DFT results

When tetragonal Ag$_{2}$Pd$_{2}$Lu$_{3}$La$_{2}$ (I4mm, #107) is calculated with DFT-r2SCAN (remark: the magnetic order is undecided), the highest magnetic moment on any atom is 0.24 Bohr magnetons, the μ_0M_s is 0.00 T and the unsigned degree of spin polarisation at E$_{F}$ is 0.0 %.
We ran r2SCAN+rVV10 on CsNaO (Pnma) and found that its bulk modulus is 13 GPa.
When cubic Nb$_{3}$ZrC$_{4}$ (Pm-3m, #221) is calculated with DFT-r2SCAN, the E$_{f}$ is -0.72 eV per atom.
When orthorhombic BaSiN$_{2}$ (Cccm, #66) is calculated with DFT-r2SCAN, the ε$_{∞}$ is 4.80, the lowest optical phonon frequency at Γ is 63 1/cm, the highest optical phonon frequency for q → 0 including the nonanalytic term is 1114 1/cm and the average frequency ω$_{avg}$ of the polar lattice vibrations is 124 1/cm.
We ran r2SCAN+rVV10 on tetragonal ZnBa$_{2}$N$_{2}$ (I4/mmm, #139) and found that its ρ is 5.52 g/cm³, its E$_{compound}$ − E$_{competing}$ phases is -63 meV atom⁻¹ and its atomization energy per atom is 3.81 eV per atom.
We ran r2SCAN+rVV10 on KNaAl2Se4 (I422) and found that its calculated band gap is 3.15 eV.
We ran DFT-HSE06 on tetragonal LaPO$_{4}$ (I-42m, #121) and found that its calculated smallest valence-to-conduction band separation at the same k-point is 6.80 eV. Experimentally, LaPO4 (P21/c) has a band gap of 8.7 eV.
We ran DFT-PBE on PdGaO2 (R-3m) and found that its E$_{f}$ is -1.22 eV per atom.